Within r²SCAN+rVV10, the reaction C2H2(g) → C2H2* (addition to dangling bonds; one C atom bonds to the bare site) at a bare Si atom on otherwise H-covered cubic SiC(001)-2×1 (3C polytype) (H on an adjacent Si, 1.52 nm² surface cell) is found to have a C-Si distance at the transition state (a bond that the reaction forms) of 2.72 Å and a lower bound on the transition state's imaginary frequency of 203 cm-1.